Computed values

H₁₂Si₁₀₈ model of a-Si:H with 10% H, reaction Si-H + HCl → Si-Cl + H2 of one molecule with one Si-H bond, one 1.5 Å Si–H bond chosen for a low-energy product, attacked Si bonded to 1 H and 3 Si, leaving H bonded to 1 Si | PBE0-D3(BJ) on r2SCAN+rVV10 geometries (remark: barely checked against measurements; a learned potential made the glass; some cells of the glass have a lower form; probably about 0.2 eV too low, to judge by coupled cluster on molecules) | energy of the transition state with respect to the separated reactants (free molecule and glass) 1.01 eV
glassy WO₃, reaction W-O + H2 → W-H + H-O of one molecule with one W-O bond, a single typical 1.83 Å bond between the attacked W (bound to 6 O) and the leaving O (bound to 2 W, bond angle 112°) | r2SCAN+rVV10 (remark: barely checked against measurements; a learned potential made the glass; its cells are open ones, with large voids; probably about 0.2 eV too low, to judge by coupled cluster on molecules; the search is unsure in glasses with a metal; reducing the cations instead may be far more favourable; the attacked bond doesn't fully break) | energy of the transition state with respect to the separated reactants (free molecule and glass) 1.64 eV | ΔE‡ relative to the molecule's lowest minimum beside the bond 1.74 eV
a-SiOC (9 at.% C, H-free, Si₄₂C₁₀O₆₄ supercell), reaction Si-C + CH3OH → Si-OCH3 + H-C of one molecule with one Si-C bond, for a representative 1.93 Å bond between the Si under attack (bound to 2 O, 2 C) and the leaving-group C (bound to 4 Si, at 109°, 113° and 117° to the bond) | rev-vdW-DF2 on r2SCAN+rVV10 geometries (remark: barely checked against measurements; the glass is a bond-switching model; probably about 0.2 eV too low, to judge by coupled cluster on molecules) | energy of the transition state with respect to the separated reactants (free molecule and glass) 3.27 eV
amorphous ZnSnO3, reaction Zn-O + H2O → Zn-OH + H-O of one molecule with one Zn-O bond, at one 1.98 Å bond picked for a low product, with the attacked Zn bonded to 5 O, and the leaving O to 2 Zn and 2 Sn at angles of 94°, 102° and 108° to the bond | r2SCAN+rVV10 (remark: barely checked against measurements; a learned potential made the glass; other bonds change too; probably about 0.2 eV too low, to judge by coupled cluster on molecules; the search is unsure in glasses with a metal; the attacked bond doesn't fully break) | energy of the transition state with respect to the separated reactants (free molecule and glass) 1.00 eV
amorphous Al3O3N, reaction Al-N + H2 → Al-H + H-N of one molecule with one Al-N bond, at one 1.97 Å bond picked as typical, with the attacked Al bonded to 3 O and 2 N, and the leaving N to 4 Al at angles of 88°, 98° and 124° to the bond | rev-vdW-DF2 on r2SCAN+rVV10 geometries (remark: barely checked against measurements; a learned potential made the glass; other bonds change too; probably about 0.2 eV too low, to judge by coupled cluster on molecules; the search is unsure in glasses with a metal) | energy of the transition state with respect to the separated reactants (free molecule and glass) 2.62 eV | ΔE‡ relative to the molecule's lowest minimum beside the bond 1.68 eV
glassy InGaZnO₄, reaction In-O + H2S → In-SH + H-O of one molecule with one In-O bond, mean from a sample of 2 typical bonds | PBE0-D3(BJ) on r2SCAN+rVV10 geometries (remark: barely checked against measurements; a learned potential made the glass; probably about 0.2 eV too low, to judge by coupled cluster on molecules; the search is unsure in glasses with a metal; many such bonds gave no path; the molecule may have easier ways to react; at some sites the attacked bond doesn't fully break) | energy of the transition state with respect to the separated reactants (free molecule and glass) 3.14 eV
glassy TiSi₂O₆, reaction Ti-O + NH3 → Ti-NH2 + H-O of one molecule with one Ti-O bond, one bond selected for low product energy, r = 2.18 Å, CN(attacked Ti) = 6 O, CN(leaving O) = 3 Ti, angles to the bond at the leaving atom 92° and 98° | r2SCAN on r2SCAN+rVV10 geometries (remark: barely checked against measurements; a learned potential made the glass; other bonds change too; probably about 0.2 eV too low, to judge by coupled cluster on molecules; the search is unsure in glasses with a metal) | energy of the transition state with respect to the separated reactants (free molecule and glass) 0.40 eV
hexagonal La₂O₃(0001) hydroxylated to 10.0 OH/nm², reaction O-H* + TaCl5 → O-TaCl4* + HCl (first ligand exchange), 1.20 nm² supercell | RPBE//r2SCAN+rVV10 (remark: r2SCAN+rVV10 missed its lab check on barriers; a higher saddle may lie on the way; the saddle covers only a later part of the step; the saddle may be that of another motion) | transition-state energy relative to the separated reactants -1.18 eV
(0001)-oriented β-Si₃N₄ with a mixed surface termination of F (6.0 per nm²) and NH (6.0 per nm²), etch step (*N)2(*NH)SiF + Cl(g) → (*N)2SiClF + *NH• (Cl• breaking the Si-N back bond (to *NH), from the Si side), 1.50 nm² supercell | rev-vdW-DF2//r2SCAN+rVV10 (remark: r2SCAN+rVV10 missed its lab check on barriers; a higher saddle may lie on the way; a lower path may exist; any barrier to the etchant's arrival is left out; semilocal DFT tends to lower or remove radicals' barriers; the saddle covers only a later part of the step; the saddle may be that of another motion; without the halogen atom's spin-orbit coupling) | transition-state energy relative to the separated reactants 3.52 eV
Si(111), with one H on each top Si atom, etch step (*Si)SiBr3 + Br(g) → *Si• + SiBr4(g) (Br• breaking the last Si-Si back bond; once the site has reacted with 2 HBr), 1.15 nm² cell | HSE06-D3(BJ)//r2SCAN+rVV10 (remark: this method missed its lab check on barriers; its electronic state is in doubt; semilocal DFT tends to lower or remove radicals' barriers; the path was followed in a higher electronic state; without the halogen atom's spin-orbit coupling) | transition-state energy relative to the separated reactants 0.50 eV
glassy Hf₂Si₂O₅N₂, reaction Hf-O + NH3 → Hf-NH2 + H-O of one molecule with one Hf-O bond, at one representative 2.03 Å Hf–O bond, attacked Hf coordinated by 5 O and 1 N, leaving O by 1 Si and 2 Hf at 84° and 131° to that bond | r2SCAN+rVV10 (remark: barely checked against measurements; a learned potential made the glass; other bonds change too; probably about 0.2 eV too low, to judge by coupled cluster on molecules; the search is unsure in glasses with a metal; the attacked bond doesn't fully break) | energy of the transition state with respect to the separated reactants (free molecule and glass) 1.82 eV
clean GaAs(110), reaction PH3(g) → PH2* + H* (dissociative adsorption; PH2 goes to the In atom and H to the As atom) at two bonded surface atoms (bare In and bare As), 1.35 nm² cell | r2SCAN+rVV10 (remark: this method missed its lab check on barriers) | transition-state energy relative to the separated reactants 0.72 eV | reverse activation energy 1.20 eV
glassy GeSe, reaction Ge-Se + HF → Ge-F + H-Se of one molecule with one Ge-Se bond, mean from a sample of 3 typical bonds | rev-vdW-DF2 on r2SCAN+rVV10 geometries (remark: barely checked against measurements; a learned potential made the glass; probably about 0.2 eV too low, to judge by coupled cluster on molecules; many such bonds gave no path; at some sites the attacked bond doesn't fully break) | energy of the transition state with respect to the separated reactants (free molecule and glass) 1.04 eV | ΔE‡ relative to the molecule's lowest minimum beside the bond 1.06 eV
glassy La₂Si₂O₇, reaction Si-O + H2S → Si-SH + H-O of one molecule with one Si-O bond, a single typical 1.66 Å bond between the attacked Si (bound to 4 O) and the leaving O (bound to 2 Si, bond angle 118°) | r2SCAN+rVV10 (remark: barely checked against measurements; a learned potential made the glass; other bonds change too; probably about 0.2 eV too low, to judge by coupled cluster on molecules; the search is unsure in glasses with a metal; the highest of 2 saddles; a higher saddle may lie on the way) | energy of the transition state with respect to the separated reactants (free molecule and glass) 2.42 eV
α-cristobalite SiO2(101) with 4.9 NH2 per nm², etch step (*O)SiF3 + HF(g) + HF(g) → *OH + HF(g) + SiF4(g) (HF breaking the last Si-O back bond, with a second HF as the proton's relay; once the site has reacted with 2 HF), 1.63 nm² cell | HSE06-D3(BJ)//r2SCAN+rVV10 with a ωB97M-V cluster correction (remark: r2SCAN+rVV10 missed its lab check on barriers; a higher saddle may lie on the way; a lower path may exist; the surface is metastable, as it has a lower form) | transition-state energy relative to the separated reactants 0.52 eV | activation energy of the reverse reaction starting from the adsorbed products 1.40 eV
glassy MgSiO₃, reaction Mg-O + H2 → Mg-H + H-O of one molecule with one Mg-O bond, for a single typical 1.99 Å bond, target Mg 5-fold coordinated by O, leaving O attached to 1 Si and 2 Mg at 121° and 145° to the bond | PBE0-D3(BJ) on r2SCAN+rVV10 geometries (remark: barely checked against measurements; a learned potential made the glass; other bonds change too; probably about 0.2 eV too low, to judge by coupled cluster on molecules; the search is unsure in glasses with a metal; the attacked bond doesn't fully break; a higher saddle may lie on the way) | energy of the transition state with respect to the separated reactants (free molecule and glass) 1.85 eV | ΔE‡ relative to the molecule's lowest minimum beside the bond 1.69 eV
glassy As₂Se₃, reaction As-Se + HCl → As-Cl + H-Se of one molecule with one As-Se bond, a single typical 2.41 Å bond between the attacked As (bound to 3 Se) and the leaving Se (bound to 2 As, bond angle 93°) | r2SCAN on r2SCAN+rVV10 geometries (remark: barely checked against measurements; a learned potential made the glass; probably about 0.2 eV too low, to judge by coupled cluster on molecules; the highest of 2 saddles) | energy of the transition state with respect to the separated reactants (free molecule and glass) 1.27 eV
glassy Y₂Si₂O₇, reaction Y-O + NH3 → Y-NH2 + H-O of one molecule with one Y-O bond, mean from a sample of 3 typical bonds | PBE0-D3(BJ) on r2SCAN+rVV10 geometries (remark: barely checked against measurements; a learned potential made the glass; probably about 0.2 eV too low, to judge by coupled cluster on molecules; the search is unsure in glasses with a metal; at some sites the attacked bond doesn't fully break) | energy of the transition state with respect to the separated reactants (free molecule and glass) 2.34 eV
glassy GeSe₂, reaction Ge-Se + HCl → Ge-Cl + H-Se of one molecule with one Ge-Se bond, mean from a sample of 3 typical bonds | rev-vdW-DF2 on r2SCAN+rVV10 geometries (remark: barely checked against measurements; a learned potential made the glass; probably about 0.2 eV too low, to judge by coupled cluster on molecules) | energy of the transition state with respect to the separated reactants (free molecule and glass) 0.82 eV | ΔE‡ relative to the molecule's lowest minimum beside the bond 0.73 eV
amorphous Si₄₄O₆₆ (SiOₓ, x = 1.5), reaction Si-O + HCl → Si-Cl + H-O of one molecule with one Si-O bond, at one Si–O–Si linkage of 153°, 1.63 Å breaking bond selected for a low-energy final state, target Si bonded to 4 O, leaving O to 2 Si | r2SCAN on r2SCAN+rVV10 geometries (remark: barely checked against measurements; the glass is a bond-switching model; probably about 0.2 eV too low, to judge by coupled cluster on molecules) | energy of the transition state with respect to the separated reactants (free molecule and glass) 1.42 eV | ΔE‡ relative to the molecule's lowest minimum beside the bond 1.23 eV
glassy HfSiO₄, reaction Si-O + CH3OH → Si-OCH3 + H-O of one molecule with one Si-O bond, for cleavage of one 1.59 Å bond chosen for its low final-state energy, with attack on Si bound to 4 O and the leaving O bridging 1 Si and 1 Hf at 103° | r2SCAN on r2SCAN+rVV10 geometries (remark: barely checked against measurements; a learned potential made the glass; probably about 0.2 eV too low, to judge by coupled cluster on molecules; the search is unsure in glasses with a metal; leaves out any barrier to the bond's final parting) | energy of the transition state with respect to the separated reactants (free molecule and glass) 1.17 eV
OH-containing amorphous SiO₂ (OH/Si molar ratio 1/6, cell composition Si₃₆O₇₅H₆), reaction Si-OH + CH3OH → Si-OCH3 + H2O of one molecule with one Si-OH bond, lowest value found among bonds of this type | r2SCAN on r2SCAN+rVV10 geometries (remark: barely checked against measurements; the glass is a bond-switching model; probably about 0.2 eV too low, to judge by coupled cluster on molecules) | energy of the transition state with respect to the separated reactants (free molecule and glass) 0.82 eV
Si₅₂N₅₆H₁₆ model of Si-rich a-SiN:H with 13% hydrogen content, reaction Si-Si + H2 → Si-H + H-Si of one molecule with one Si-Si bond, at one 2.6 Å Si–Si bond selected for a low-lying TS, attacked centre linked to 2 N and 2 Si, leaving centre to 1 N and 3 Si with its back bonds at 109°, 112° and 126° to that bond | PBE0-D3(BJ) on r2SCAN+rVV10 geometries (remark: barely checked against measurements; the glass is a bond-switching model; other bonds change too; probably about 0.2 eV too low, to judge by coupled cluster on molecules) | energy of the transition state with respect to the separated reactants (free molecule and glass) 1.29 eV | ΔE‡ relative to the molecule's lowest minimum beside the bond 1.46 eV
glassy LaAlO₃, reaction Al-O + H2 → Al-H + H-O of one molecule with one Al-O bond, at a representative 1.76 Å Al–O bond, with the attacked Al coordinated by 4 O, and the leaving O by 2 Al and 1 La at 113° and 125° to that bond | PBE0-D3(BJ) on r2SCAN+rVV10 geometries (remark: barely checked against measurements; a learned potential made the glass; other bonds change too; probably about 0.2 eV too low, to judge by coupled cluster on molecules; the search is unsure in glasses with a metal; the attacked bond doesn't fully break) | energy of the transition state with respect to the separated reactants (free molecule and glass) 2.05 eV
hydrogenated amorphous silicon carbide (SiC:H) with 42% H (modelled as Si40C44H60), reaction Si-Si + HBr → Si-Br + H-Si of one molecule with one Si-Si bond, at one 2.39 Å bond picked as typical, with the attacked Si bonded to 1 H, 2 C and 1 Si, and the leaving Si to 2 C and 2 Si at angles of 95°, 115° and 130° to the bond | r2SCAN+rVV10 (remark: barely checked against measurements; the glass is a bond-switching model; probably about 0.2 eV too low, to judge by coupled cluster on molecules; the highest of 2 saddles) | energy of the transition state with respect to the separated reactants (free molecule and glass) 2.38 eV | ΔE‡ relative to the molecule's lowest minimum beside the bond 1.84 eV
3C-SiC(001)-2x1, H-covered except at the site, reaction SiH2(g) + CH3* → CH2(SiH3)* (insertion in a surface bond) at a surface Si atom, H* on an Si next to the site, 1.52 nm² cell | ωB97M-V//r2SCAN+rVV10 (remark: not checked against measurements; a structure isn't fully relaxed) | transition-state energy relative to the separated reactants 0.58 eV
glassy Zr₂Al₂O₇, reaction Zr-O + NH3 → Zr-NH2 + H-O of one molecule with one Zr-O bond, for a single typical 2.17 Å bond, target Zr 8-fold coordinated by O, leaving O attached to 1 Al and 2 Zr at 97° and 112° to the bond | r2SCAN on r2SCAN+rVV10 geometries (remark: barely checked against measurements; a learned potential made the glass; other bonds change too; probably about 0.2 eV too low, to judge by coupled cluster on molecules; the search is unsure in glasses with a metal; the attacked bond doesn't fully break) | energy of the transition state with respect to the separated reactants (free molecule and glass) 4.05 eV
glassy Zn₂SiO₄, reaction Si-O + NH3 → Si-NH2 + H-O of one molecule with one Si-O bond, mean from a sample of 3 typical bonds | r2SCAN on r2SCAN+rVV10 geometries (remark: barely checked against measurements; a learned potential made the glass; probably about 0.2 eV too low, to judge by coupled cluster on molecules; the search is unsure in glasses with a metal; at some sites the attacked bond doesn't fully break; at some sites a higher saddle may lie on the way) | energy of the transition state with respect to the separated reactants (free molecule and glass) 2.29 eV
glassy Y₂O₃, reaction Y-O + NH3 → Y-NH2 + H-O of one molecule with one Y-O bond, for one 2.19 Å Y–O bond chosen for its low-energy transition state, attacked Y coordinated by 6 O, leaving O by 3 Y, Y–O–Y angles 113° and 124° to that bond | r2SCAN on r2SCAN+rVV10 geometries (remark: barely checked against measurements; a learned potential made the glass; other bonds change too; probably about 0.2 eV too low, to judge by coupled cluster on molecules; the search is unsure in glasses with a metal; the attacked bond doesn't fully break; includes a lasting rearrangement of the glass) | energy of the transition state with respect to the separated reactants (free molecule and glass) 0.17 eV
borosilicate glass with a 4:15 molar ratio of boron to silicon (model composition Si₃₀B₈O₇₂), reaction Si-O + HCl → Si-Cl + H-O of one molecule with one Si-O bond, one bond selected for low E_TS, r = 1.62 Å, CN(attacked Si) = 4 O, CN(leaving O) = 2 Si, θ(Si–O–Si) = 127° | r2SCAN on r2SCAN+rVV10 geometries (remark: barely checked against measurements; the glass is a bond-switching model; probably about 0.2 eV too low, to judge by coupled cluster on molecules) | energy of the transition state with respect to the separated reactants (free molecule and glass) 1.06 eV | ΔE‡ relative to the molecule's lowest minimum beside the bond 1.27 eV
amorphous SiOCN with 11% H (modelled as Si40O40N18C10H14), reaction Si-O + H2S → Si-SH + H-O of one molecule with one Si-O bond, at one 1.62 Å bond picked as typical, with the attacked Si bonded to 3 O and 1 N, and the leaving O to 2 Si at an angle of 120° to the bond | r2SCAN+rVV10 (remark: barely checked against measurements; the glass is a bond-switching model; probably about 0.2 eV too low, to judge by coupled cluster on molecules; the attacked bond doesn't fully break) | energy of the transition state with respect to the separated reactants (free molecule and glass) 2.69 eV | ΔE‡ relative to the molecule's lowest minimum beside the bond 3.12 eV
glassy Si₄O₅N₂, reaction Si-O + H2 → Si-H + H-O of one molecule with one Si-O bond, one reaction site chosen for its low-lying saddle point, scissile bond 1.69 Å, target Si with a first shell of 3 N and 1 O, leaving O shared by 2 Si at an angle of 94° | r2SCAN+rVV10 (remark: barely checked against measurements; a learned potential made the glass; other bonds change too; probably about 0.2 eV too low, to judge by coupled cluster on molecules) | energy of the transition state with respect to the separated reactants (free molecule and glass) 1.53 eV | ΔE‡ relative to the molecule's lowest minimum beside the bond 1.60 eV